Within GGA-PBEsol, the (010) surface of Cd4HgSeTe4 (space group Cm) (4.5 Å film) is found to have a computed electronic band gap of 1.8 eV.

The (10-10) surface of Au5CuSn6 (space group P-31m) (12.9 Å film) was studied in HSE, where its computed electronic band gap equals 0.0 eV.

Within optPBE-vdW, the (110) facet of GeSi2 (space group I41/amd) (9.6 Å thick hydrogen-passivated film) is found to have a computed electronic band gap of 1.4 eV.

Within GGA-PBEsol, the (11-20) surface of KHBr2 (space group P63/mmc) (7.7 Å film) is found to have a computed electronic band gap of 4.5 eV.